Computed values

monoclinic barium strontium calcium oxide (Ba2Sr3CaO6) (C2, #5) by GGA-PBEsol => ΔH_mix relative to Sr5CaO6 (C2/m) and Ba5CaO6 (C2/m) 16.98 meV/atom